Calculated properties

Calculations on SrSnSe₂ [Pmc2₁, no. 26] with r2SCAN + spin-orbit coupling yield a valence spin splitting of 35 meV, a valence spin splitting coefficient α of 0.61 eV Å, a conduction spin splitting of 42 meV and a conduction spin splitting coefficient α of 0.98 eV Å.
With DFT-r2SCAN, we obtain for Sr₃Au₄Si₂ [C2/m, no. 12] a states at the Fermi level per eV per atom of its element (Sr 4d) of 0.31, a states at the Fermi level per eV per atom of its element (Au 5d) of 0.12 and a states at the Fermi level per eV per atom of its element (Si 3p) of 0.90.
Calculations on elpasolite Cs₂NaGdF₆ with DFT-HSE06 yield a computed band gap of 8.8 eV.
With DFT-r2SCAN, we obtain for TiIrPtGa [I-4m2, no. 119] a nearest neighbours (Ir–Ga) of 2.71 Å, a nearest neighbours (Ti–Ir) of 2.71 Å and a nearest neighbours (Ti–Pt) of 2.71 Å.
Calculations on SrZrSi₂O₇ [P2₁/c, no. 14] with DFT-r2SCAN yield a bulk modulus of 108 GPa.
With DFT-HSE06, we obtain for Cu2Au2Se7 [P-1] a computed band gap of 0.8 eV.
Calculations on AsO2 [Pc] with r2SCAN+rVV10 yield an electron mass within layers of 1.4 m_e, an electron density of states mass of 2.1 m_e, an effective density of conduction states at 300 K of 7.7e+19 per cm³, a distance to the next conduction band of 0.38 eV, a hole mass of 2.0 m_e and a hole mass within layers of 2.8 m_e.
With DFT-r2SCAN, we obtain for SrZn(SeO₄)₂ [R-3, no. 148] an electron mass (in the ab plane) of 0.45 m_e and an electron mass (along c) of 0.57 m_e.
Calculations on Mg2Pd3Sn [Cmmm] with DFT-r2SCAN yield an elastic constant (C44) of 66.7 GPa, an elastic constant (C55) of 59.2 GPa and an elastic constant (C66) of 22.3 GPa.
Calculations on YMnRuP₂ [I-4m2, no. 119] with DFT-r2SCAN yield a shear modulus of 79.0 GPa, a Young's modulus of 200 GPa, a Poisson ratio of 0.26, a density of 6.62 g/cm³, a hydrostatic bulk modulus of 139 GPa and a universal anisotropy index of 0.17.
With r2SCAN+rVV10, we obtain for KSr₃Br₇ [C2/m, no. 12] a formation energy of -2.3 eV per atom.
With DFT-r2SCAN, we obtain for RhSi₃P₂ [P1, no. 1] a nearest neighbours (Si–P) of 2.25 Å, a nearest neighbours (Si–Si) of 2.31 Å and a nearest neighbours (Rh–Si) of 2.35 Å.